Computed values

According to PBEsol, the point defect W_V (site 2 of 4) in V3S5 in P-1, triclinic (1 in 12) has a substitution energy E_sub of 0.98 eV.
According to r2SCAN, the point defect Bi_W (5-fold site) in triclinic La2W2O9 (1 in 4) (remark: doubtful: two programs disagree under PBEsol) has a substitution energy E_sub of 8.13 eV.
According to PET-MAD-S 1.6 (machine-learned potential), the point defect Cd_Ag (next to 12 Ag) in PtAg4 in R-3m, rhombohedral (1 in 28) has a substitution energy E_sub of -0.20 eV.
According to PBEsol, Se substituting for Nb in ilmenite-type LiNbO3 in R-3 (1 in 8) has a substitution energy E_sub of 8.02 eV.
At the SevenNet-0 (machine-learned potential) level, the point defect Cu_Fe in ScFeSi in P4/nmm, tetragonal (1 in 8) shows a substitution energy E_sub of 0.51 eV.
At the PBEsol+SOC level, the point defect Pd_In in L12 Ag3In (1 in 8) (remark: doubtful) shows a substitution energy E_sub of -0.12 eV.
At the PBEsol+D3 level, the point defect Sn_Cu in chalcopyrite CuAlTe2 (1 in 10) (remark: doubtful: it includes the strain energy of another functional's geometry) shows a substitution energy E_sub of 1.86 eV.
At the LDA level, the point defect La_Sc (site 2 of 2) in Sc2S3 in Fddd, orthorhombic (1 in 16) (remark: doubtful: it includes the strain energy of another functional's geometry) shows a substitution energy E_sub of 0.39 eV.
According to PBEsol, Ge substituting for Ga (site 2 of 2) in Ti12ZnGa3 in P4/mmm (1 in 6) has a substitution energy E_sub of -0.44 eV.
At the r2SCAN level, the point defect Sb_Ge (site 2 of 2) in Ge2Bi2Te5 in R3m, rhombohedral (1 in 8) (remark: doubtful: it includes the strain energy of another functional's geometry) shows a substitution energy E_sub of 0.42 eV.
According to rVV10, the point defect Cl_Se (6-fold site) in Sb2Se2Te in R3m, rhombohedral (1 in 14) has a substitution energy E_sub of -0.56 eV.
According to OFR2, the point defect Ge_Al (site 1 of 7) in MoAl4 in Cm, monoclinic (1 in 24) (remark: doubtful: it includes the strain energy of another functional's geometry) has a substitution energy E_sub of 0.30 eV.